Computed values

polar orthorhombic (Pca21) ZrO2 with Ca on 3.12% of the cation sites and Mo on 3.12% of the cation sites, stress-free, one quasi-random Zr30CaMoO64 cell | r2SCAN+rVV10 | effective coordination number of Ca: 6.8 | mean bond distance of Ca to its bonded neighbours: 2.302 Å | effective coordination number of Zr: 6.7 | mean bond distance of Zr to its bonded neighbours: 2.143 Å | effective coordination number of Mo: 5.9 | mean bond distance of Mo to its bonded neighbours: 1.955 Å
calcium-doped HfO<sub>2</sub>, monoclinic P21/c polymorph, 6.25% cation-site substitution, 3.12% of O sites vacant as compensation, polar-phase (001) in-plane lattice, ε<sub>∥</sub> = 0%, this phase in its lowest-energy epitaxial orientation, single quasirandom Hf<sub>30</sub>Ca<sub>2</sub>O<sub>62</sub> supercell | r2SCAN+rVV10 | effective coordination number of Ca: 5.8 | mean bond distance of Ca to its bonded neighbours: 2.261 Å | effective coordination number of Hf: 6.5 | mean bond distance of Hf to its bonded neighbours: 2.119 Å | effective coordination number of O: 3.4 | mean bond distance of O to its bonded neighbours: 2.125 Å
Ca-doped tetragonal (P42/nmc) ZrO<sub>2</sub> with Ca on 6.25% of cation sites and compensating vacancies on 3.12% of O sites, polar-phase (111) in-plane lattice, ε<sub>∥</sub> = +2%, this phase in its lowest-energy epitaxial orientation, single quasirandom Zr<sub>30</sub>Ca<sub>2</sub>O<sub>62</sub> supercell | r2SCAN+rVV10 (remark: the tetragonal cell is distorted, and is tetragonal only on average) | effective coordination number of Ca: 7.0 | mean bond distance of Ca to its bonded neighbours: 2.388 Å | effective coordination number of Zr: 6.5 | mean bond distance of Zr to its bonded neighbours: 2.150 Å | effective coordination number of O: 3.4 | mean bond distance of O to its bonded neighbours: 2.161 Å
calcium-doped ZrO<sub>2</sub> in the polar Pca2_1 phase, Ca on 3.12% of cation sites with compensating V_O on 1.56% of O sites, (001) film, +3% epitaxial strain, one Zr<sub>31</sub>CaO<sub>63</sub> SQS supercell | r2SCAN+rVV10 | effective coordination number of Ca: 5.9 | mean bond distance of Ca to its bonded neighbours: 2.335 Å | effective coordination number of Zr: 6.3 | mean bond distance of Zr to its bonded neighbours: 2.152 Å | effective coordination number of O: 3.2 | mean bond distance of O to its bonded neighbours: 2.156 Å
calcium-doped HfO<sub>2</sub> in the polar Pca2_1 phase, Ca on 3.12% of cation sites with compensating V_O on 1.56% of O sites, polar-phase (111) in-plane lattice, ε<sub>∥</sub> = -3%, this phase in its lowest-energy epitaxial orientation, single quasirandom Hf<sub>31</sub>CaO<sub>63</sub> supercell | r2SCAN+rVV10 | effective coordination number of Ca: 6.0 | mean bond distance of Ca to its bonded neighbours: 2.271 Å | effective coordination number of Hf: 6.7 | mean bond distance of Hf to its bonded neighbours: 2.107 Å | effective coordination number of O: 3.4 | mean bond distance of O to its bonded neighbours: 2.108 Å
CaTiO<sub>3</sub> perovskite with 2 Y on Ca sites and 1 calcium vacancy per 8 f.u., min-energy config. found, stress = 0, SG Pm | r2SCAN+rVV10 (remark: not checked against measurements) | effective coordination number of Ca: 7.5 | maximum displacement of calcium atoms from their ideal sites: 0.32 Å | average Ti–ligand bond length: 1.945 Å | shortest Ti bond length: 1.822 Å | effective coordination number of Ti: 5.8 | maximum displacement of titanium atoms from their ideal sites: 0.17 Å
(Ca, W) co-doped monoclinic ZrO<sub>2</sub> (P21/c) with 6.25% Ca and 6.25% W on the cation sites, zero pressure, one Zr<sub>28</sub>Ca<sub>2</sub>W<sub>2</sub>O<sub>64</sub> SQS | r2SCAN+rVV10 | effective coordination number of Ca: 6.7 | mean bond distance of Ca to its bonded neighbours: 2.289 Å | effective coordination number of Zr: 6.6 | mean bond distance of Zr to its bonded neighbours: 2.139 Å | effective coordination number of W: 6.3 | mean bond distance of W to its bonded neighbours: 1.972 Å
rocksalt MgO with 1 Mg replaced by Ca in a supercell of 16 formula units, stress-free, space group Im-3m | r2SCAN+rVV10 (remark: not checked against measurements) | effective coordination number of Ca: 6 | maximum displacement of calcium atoms from their ideal sites: 0.00 Å | maximum displacement of oxygen atoms from their ideal sites: 0.10 Å
Ca/Mo co-doped orthorhombic Pbcn HfO<sub>2</sub> with 6.25% Ca and 6.25% Mo on the cation sites, zero pressure, one Hf<sub>28</sub>Ca<sub>2</sub>Mo<sub>2</sub>O<sub>64</sub> SQS | r2SCAN+rVV10 | effective coordination number of Ca: 5.9 | mean bond distance of Ca to its bonded neighbours: 2.272 Å | effective coordination number of Hf: 5.7 | mean bond distance of Hf to its bonded neighbours: 2.075 Å | effective coordination number of Mo: 5.2 | mean bond distance of Mo to its bonded neighbours: 1.891 Å
Ca-doped tetragonal (P42/nmc) Hf<sub>0.5</sub>Zr<sub>0.5</sub>O<sub>2</sub> with Ca on 3.12% of cation sites and compensating vacancies on 1.56% of O sites, polar-phase (111) in-plane lattice, ε<sub>∥</sub> = -1%, this phase in its lowest-energy epitaxial orientation, single quasirandom Zr<sub>16</sub>Hf<sub>15</sub>CaO<sub>63</sub> supercell | r2SCAN+rVV10 (remark: the tetragonal cell is distorted, and is tetragonal only on average) | effective coordination number of Ca: 6.5 | mean bond distance of Ca to its bonded neighbours: 2.323 Å | effective coordination number of Hf: 6.6 | mean bond distance of Hf to its bonded neighbours: 2.126 Å | effective coordination number of Zr: 6.7 | mean bond distance of Zr to its bonded neighbours: 2.150 Å
Ca-doped tetragonal (P42/nmc) ZrO<sub>2</sub> with Ca on 6.25% of cation sites and compensating vacancies on 3.12% of O sites, zero pressure, one Zr<sub>30</sub>Ca<sub>2</sub>O<sub>62</sub> SQS | r2SCAN+rVV10 | effective coordination number of Ca: 7.1 | mean bond distance of Ca to its bonded neighbours: 2.371 Å | effective coordination number of Zr: 6.7 | mean bond distance of Zr to its bonded neighbours: 2.151 Å | effective coordination number of O: 3.4 | mean bond distance of O to its bonded neighbours: 2.159 Å
3.12 cat.% Ca-doped tetragonal Hf<sub>0.5</sub>Zr<sub>0.5</sub>O<sub>2</sub> (P42/nmc) with 1.56% compensating plus 3.12% uncompensated vacancies on the O sites, zero pressure, one Zr<sub>16</sub>Hf<sub>15</sub>CaO<sub>61</sub> SQS | r2SCAN+rVV10 | effective coordination number of Ca: 6.7 | mean bond distance of Ca to its bonded neighbours: 2.326 Å | effective coordination number of Hf: 6.5 | mean bond distance of Hf to its bonded neighbours: 2.129 Å | effective coordination number of Zr: 6.4 | mean bond distance of Zr to its bonded neighbours: 2.157 Å